Computed values

| Formula | Symmetry | System | Method | Remark | Result |
|---|---|---|---|---|---|
| SiC | F4̄3m | Ga_Si at the C core of the 90° Shockley partial dislocation, Burgers vector 1/6⟨112⟩, line along ⟨110⟩, glide plane (111), core structure: glide set, with the double-period reconstruction, one defect per 12.3 Å of line | r2SCAN | this method missed its lab check in Si | binding energy to the dislocation in charge state -1 (positive = attractive) 0.53 eV; binding energy to the dislocation in charge state 0 (positive = attractive) 0.78 eV |
| Ru | P6₃/mmc | ordered alloy with W substituting for 1 of 16 Ru atoms, neutral Ru₁₅W supercell, space group P6̄m2, uniaxial tension along [0001], all other stress components relaxed | RPBE | not checked against measurements; earlier instabilities weren't tested; the pure host has one before its peak | ideal strength in tension (first peak of the true stress vs. strain curve) 40.9 GPa; nominal tensile strain at the stress maximum 11.9 %; change in ideal tensile strength relative to the pure host 2.8 % |
| Ti5Si3 | P63/mcm | interstitial B, most stable site, B next to 6 Ti, B taken from B2H6 with release of H2 | r²SCAN+rVV10 on rescaled r²SCAN geometries | not checked against measurements | solution energy without ZPE correction -1.08 eV; E_sol incl. r2SCAN ZPE -1.42 eV |
| Gd-doped orthorhombic Pbcn HfO₂ with 6.25% of cation sites doped and charge-compensating O vacancies on 1.56% of O sites | - | epitaxially strained to the (001) plane of the polar phase at -3% biaxial strain, in its own lowest-energy orientation, single Hf₃₀Gd₂O₆₃ SQS | r2SCAN | not checked against measurements | shortest lattice parameter of the pseudocubic cell 4.898 Å; intermediate pseudocubic lattice parameter 5.109 Å; longest pseudocubic axis 5.798 Å |
| interstitial Sr atom in organosilicate glass (SiCOH) with one methyl per three Si atoms | - | in the +1 charge state, mean over the most stable site of each cell | r2SCAN | the glass is a bond-switching model | Bader partial charge of strontium 1.55 e; net spin moment 1 Bohr magnetons |
| fluorinated monoclinic ZrO2(-111), with 18.0 F per nm² | - | reaction Zr(NMe2)* + 3 F* → Zr vacancy + ZrF3(NMe2)(g) at a top Zr atom (originally bonded to 6 F; already out on the surface, 6.4 Å from its lattice site), in a rebuilt form of the surface, 1.33 nm² cell | HSE06-D3(BJ)//r²SCAN+rVV10 | not checked against measurements; includes a rearrangement of the surface; the surface has many rebuilt forms, and lower ones may exist; the surface is metastable, as it has a lower form | energy to desorb the etch product 2.81 eV |
| gaseous BiPh | - | name: phenylbismuth | binary-encounter-Bethe (BEB) theory on G0W0 levels//ωB97X-D3(BJ) | not checked against measurements | total electron-impact ionization cross section at 50 eV 19.1 Å²; total electron-impact ionization cross section at 70 eV 19.4 Å²; total electron-impact ionization cross section at 100 eV 18.3 Å²; total electron-impact ionization cross section at 200 eV 13.9 Å²; total electron-impact ionization cross section at 500 eV 7.93 Å²; total electron-impact ionization cross section at 1000 eV 4.75 Å² |
| TiSi2 | Cmcm | V on Si's site, the lowest of the inequivalent sites, rich limits set by the pure elements or spontaneous vacancies, ignoring other compounds | RPBE on r²SCAN geometries | not checked against measurements | solution energy of V under Ti-rich conditions, relative to bulk V -0.14 eV; solution energy of V under Si-rich conditions, relative to bulk V 0.54 eV |
| gallium zinc oxide (amorphous, 1 Ga per 1 Zn) | - | O vacancy holding one H (charge 0; as H on metal; the missing O was bonded to 1 Ga and 2 Zn; nearest metals Ga at 1.7 Å, Zn at 2.0 Å, Zn at 2.1 Å, Ga at 2.9 Å and Zn at 3.3 Å) | LAK on r²SCAN geometries | not checked against measurements; a learned potential made the glass; it may ionize in a larger cell; this form is never the stable one in HSE06 | standard deviation σ of the entire In, Ga and H hyperfine pattern in ESR 5.9 mT; root-mean-square width of the entire electron spin resonance spectrum arising from indium, gallium and hydrogen hyperfine interactions (neglecting the nucleus that broadens it most) 4.3 mT; unpaired-spin participation ratio relative to the cell size (about 160 atoms) 0.040 |
| Cu | Fm3̄m | pair of substitutional Ta and S atoms on the Cu sublattice, periodic simulation cell of 108 sites | r2SCAN | - | distance between the tantalum and sulfur atoms in the most energetically favorable arrangement found 2.46 Å |
| diamond-cubic Ge | Fd3̄m | substitutional Cu impurity, at the measured lattice, charge -2, spin 1/2, about Cs symmetry, nucleus: Ge with 4 Ge at 2.45 to 2.47 Å, 5.95 Å from the atom with the most spin, mean of 2 alike | HSE06 | probably depends on the cell's size; sensitive to the k-mesh; the isotropic part lacks core polarization | ⁷³Ge hyperfine principal value A1 (ordered by increasing magnitude) -9.92 MHz; intermediate-magnitude principal value of the ⁷³Ge hyperfine tensor -10.3 MHz; largest-magnitude principal value of the ⁷³Ge hyperfine tensor -16.9 MHz |
| reaction SiHCl₃* → SiHCl₂* + Cl* on Ru/Si-terminated CsCl-type RuSi(110) with 2.1 trimethylenemethane (tmm) per nm² preadsorbed | - | 0.97 nm² cell, tmm: trimethylenemethane | harmonic transition-state theory on RPBE//rev-vdW-DF2 | - | log10 of the backward rate constant in site⁻¹ s⁻¹ at 300 °C and unit coverages -2.8; common logarithm of the reaction probability per surface collision from the gas phase at 300 °C, layer blocking not included -16.3 |
| amorphous Ga₂O₃ (a-Ga₂O₃) | - | Ga atom (bonded to 5 O; 2.87 Å from the defect) at interstitial H (charge -1; as H on metal; nearest metals Ga at 1.7 Å, Ga at 1.8 Å, Ga at 2.6 Å, Ga at 2.9 Å and Ga at 3.2 Å) | r2SCAN | not checked against measurements; a learned potential made the glass; usually not the lowest form at this charge; without the cell's charged background, about 0.2 eV higher per unit of positive charge; with the core hole its sign may differ | Ga 1s BE shift (initial state only) vs. mean Ga BE of the defect-free film -0.34 eV; initial-state gallium 1s core-electron binding energy minus that of the same atom without the defect -0.35 eV |
| diamond cubic Si | Fd3̄m | complex formed by a substitutional Au impurity and a substitutional N impurity, spin magnetic moments of 2 and 1 μB in charge states 0 and -1, respectively | HISS + one-dimensional multiphonon theory with HSE06 coupling | the spin is unsure; from an extrapolated curve; other routes probably dominate; such values missed their lab check badly, and real capture can be far faster | hole capture cross section by direct multiphonon emission at room temperature for the defect in charge state -1 2e-23 cm² |
| hydroxylated monoclinic HfO₂(1̄11) surface (2.3 terminal OH/nm², 2.3 bridging OH/nm²) | - | Zn atom (bonded to 2 O of the surface) of the adsorbed product of the step O-H* + O-ZnEt* → (O)2Zn* + C2H6 (earlier: ZnEt2 binds at O-H and loses Et as C2H6), surface coverage 0.76 nm⁻² | r²SCAN ΔSCF on r²SCAN+rVV10 geometries | its lab check passed, but had no case like this; its calibration, in a metal, may not carry over; the product may have lower forms | EB(Zn 2p3/2) (adsorbate-free surface E_vac = 0, calibrated to one experimental line) 1027.99 eV |
| IrSi | Pnma | substrate-free layer, 1.25 nm thick, parallel to the (101) plane, 18-atomic-layer slab, both surfaces Ir-terminated, unrelaxed spacing of 0.21 Å to the subsurface Si layer, T = 300 K, transport along [101̄] | PBEsol + non-self-consistent spin-orbit coupling on rescaled r²SCAN geometries | not checked against measurements; functionals differ widely on its moments | ballistic conductance per unit width 5.03 G₀/nm; ballistic conductance per unit area 0.314 ×10¹⁵ S/m²; ballistic conductance per area normalized to the bulk value 1.20; electrical conductivity normalized to the bulk value for the same constant relaxation time 0.909 |
| gallium zinc oxide (amorphous, 1 Ga per 2 Zn) | - | O atom (bonded to 3 Ga; 3.64 Å from the defect) at interstitial H (charge -1; as a hydroxyl; nearest metals Zn at 2.4 Å, Zn at 2.5 Å, Ga at 2.6 Å, Zn at 2.7 Å and Ga at 3.2 Å) | r2SCAN | such values missed their lab check; a learned potential made the glass; the structure isn't a minimum in HSE06; metals trap two of the electrons, and in HSE06 such forms are almost never as stable as charge +1; includes a lasting rearrangement of the glass | ¹⁷O quadrupolar coupling constant C_Q 5.54 MHz; EFG asymmetry parameter η 0.30 |
| hexagonal La₂O₃ | P3̄m1 | Cu substitutional on La, spin magnetic moments of 2 and 1 μB in charge states +2 and +1, respectively | r2SCAN | it has rearranged away from the named sites; the same atoms are lower as another defect; one charge would lose its carrier to a band; such values missed their lab check | effective vibrational energy ħΩ of the charge +2 state along the +2/+1 configuration coordinate 15 meV; relaxation energy in charge state +1, from the equilibrium geometry of charge state +2 0.48 eV; mean number of phonons emitted (Huang–Rhys factor) on relaxing in charge state +1 from the charge +2 geometry 14; effective vibrational energy ħΩ of the charge +1 state along the +2/+1 configuration coordinate 20 meV; full width at half maximum of the emission band at 0 K for electron capture at charge +2 0.36 eV |
| hafnon (HfSiO₄) | - | complex formed by a F substitutional on O and a Ti substitutional on Hf, charge 0, Cs symmetry, local vibrational mode: the only one, mainly a stretch of Si-F, in a phonon gap | HSE06 at r²SCAN's lattice | its lab check passed, but had no case like this | ω_harm 757 cm^-1 |
| α-cristobalite SiO2(101) with 2.4 OSiMe3 and 2.4 OH per nm² | - | S atom (in Cl2OS; bonded to O and 2 Cl, and to C of the surface) of reacted SOCl2 (turned into CH3Cl2OS (with CH3 from the slab, on Si)), coverage 0.61 per nm² | r²SCAN ΔSCF on r²SCAN+rVV10 geometries | its lab check passed, but had no case like this; one of several forms of this termination; other products may be lower; less sure, as electrons probably drifted into a level that the hole pulls down | EB(S 2p3/2) (adsorbate-free surface E_vac = 0, calibrated to one experimental line) 171.70 eV |
| layer of (100)-oriented o-Hf₀.₅Zr₀.₅O₂ with an amorphous SiO₂ underlayer | - | Si atom (bonded to 3 O at 1.62 to 2.17 Å and 1 H at 1.64 Å; bonded to the added H; 0.2 Å into the amorphous SiO2 from the interface) at an O vacancy with added 2 H (charge -2; 0.1 Å into the amorphous SiO2 from the interface) in a stack | HSE06 ΔSCF | atoms' shifts narrowly missed their lab check; one small model of the interface; the alloy is an ordered stand-in; the frozen core made Si's shifts 12% too large in test molecules | ΔBE(Si 2p) vs. the interior mean of defect-free amorphous SiO₂ -2.48 eV |
| hydroxyl-covered monoclinic ZrO₂(1̄11) with a bridging OH density of 4.5 × 10¹⁴ cm⁻² | - | surface Zr atom (bonded to 6 O, and to N of the adsorbate; 1.3 Å below the adsorbate-free surface's top heavy atom) beside the adsorbed product of the step O-H* + O-Hf(NEtMe)3* → (O)2Hf(NEtMe)2* + HNEtMe (earlier: Hf(NEtMe)4 binds at O-H and loses NEtMe as HNEtMe), surface coverage 0.75 nm⁻² | r²SCAN ΔSCF on r²SCAN+rVV10 geometries | its lab check passed, but had no case like this; the product may have lower forms; less sure for a transition metal in a compound | ΔBE(Zr 3d5/2) vs. the substrate peak -0.11 eV; ΔBE_initial(Zr 3d5/2) vs. substrate peak -0.08 eV; Zr 3d5/2 final-state shift vs. the substrate line -0.03 eV |
| cubic AlAs | - | As vacancy defect, spin magnetic moments of 1 and 0 μB in charge states +2 and +1, respectively | r2SCAN | one charge is never the lowest (negative U); such barriers missed their lab check, and real ones can be far lower | classical hole capture barrier at charge +1 from the configuration coordinate diagram 0.16 eV |
| H_i at the Si₃N₄/Al₀.₂₅Ga₀.₇₅N interface for both polarities of Al₀.₂₅Ga₀.₇₅N | - | depth 2.0 Å in Al₀.₂₅Ga₀.₇₅N from interface 2 (N-polar (0001̄) Al₀.₂₅Ga₀.₇₅N/Si₃N₄), q = +1: bonded to 1 N, q = -1: bonded to 3 Al | HSE06 | one site in one model; shallow levels aren't counted | stable charge state at the VBM of Al₀.₂₅Ga₀.₇₅N 1 e; thermodynamically stable charge state at EF = E_CBM in Al₀.₂₅Ga₀.₇₅N -1 e |
| SiH3(NMe2) adsorbed on amorphous Ta2O5 with 4.7 OH per nm² | - | coverage 0.79 per nm², intact | RPBE-D3//r²SCAN+rVV10 | not checked against measurements; one small patch, and a learned potential made the glass; the surface is metastable, as it has a lower form | Ead (negative values indicate attraction to the surface) -1.16 eV |
| AlRh | Pm3̄m | La dissolved, chemical potentials bounded by the elemental phases or spontaneous vacancy formation, competing compounds not considered | RPBE on r²SCAN geometries | the same calculation in r2SCAN missed its lab check; may not be converged with the cell's size; this route is in doubt | equilibrium Ea for Rh-vacancy-assisted diffusion from the ground-state site, Rh-rich 8.23 eV; activation energy for Rh-vacancy-mediated diffusion at equilibrium under Al-rich conditions, referenced to the most stable site 3.47 eV |
| gaseous Ti(NCO)(NMe2)2 | - | name: bis(dimethylamido)(isocyanato)titanium | ωB97M-V//ωB97X-D3(BJ) | not checked against measurements | EA_ad 0.70 eV |
| unsupported ultrathin film of alpha-phase Al₂O₃ (corundum, R3̄c) consisting of 7 cation layers parallel to (0001) | - | indexed on a 4.8 × 4.8 × 13.0 Å cell, 2×2 cell, bare, doped with 2 N for O and 1 O vacancy per 78 Å² cell, dopants in the second cation layer | r²SCAN+rVV10 | not checked against measurements; includes a move of the O vacancy to the surface | dopant-induced mean bond-vector change of cation layer 7 (layers counted from the face near the dopants) 0.00 Å |
| Zr(CH3O)(CH3) adsorbed on Al-terminated D023-ZrAl3(110) | - | - | rev-vdW-DF2 | - | shortest Zr–Al bond length between adsorbate and surface 2.82 Å; shortest C–Al bond length between adsorbate and surface 2.21 Å; Zr-C bond length of the adsorbed species 2.34 Å; Zr-O bond length of the adsorbed species 1.93 Å; C-O bond length of the adsorbed species 1.41 Å |
| gas-phase dissociative ionization e⁻ + Y(SMe)3 → Y(SMe)2 + SMe⁺ (rearranged) + 2 e⁻ | - | - | PBE0-D3(BJ)//ωB97X-D3(BJ) | not checked against measurements | thermodynamic energy threshold E_thr at 0 K 11.81 eV |
| wurtzite Al₀.₆₇Sc₀.₃₃N(0001) thin-film capacitor with its top and bottom W(110) electrodes shorted together | - | 8 cation planes thick, ordered alloy with zigzag chains of the rarer cation, bcc W strained to fit the film, abrupt single-domain model, with 2/3 N added for each outermost cation at its top interface, at the bottom electrode | LDA on r²SCAN+rVV10 geometries | the same calculation in r2SCAN+rVV10 missed its lab check; an electrode reconstructed; includes any change in the interface's bonding | ΔΦB for electrons (P away from electrode − P toward electrode) -0.43 eV |
| amorphous InGaZnO_x (In/Ga/Zn molar ratio 2/1/1) | - | O atom (of a hydroxyl; neighbours Zn at 2.00 Å (which has 5 O), In at 2.18 Å (6 O), In at 2.25 Å (6 O); H at 1.007 Å; 1.01 Å from the defect) at interstitial H (charge +1; as a hydroxyl; nearest metals Ga at 2.4 Å, In at 2.5 Å, Zn at 2.6 Å, In at 2.6 Å and Zn at 3.0 Å), spectral broadening 1 eV, measured ZnO peak used as the energy calibration standard | r²SCAN with a full core hole | not checked against measurements; a learned potential made the glass | cross-section at the top of the only O K-edge NEXAFS peak 1.46 Mb |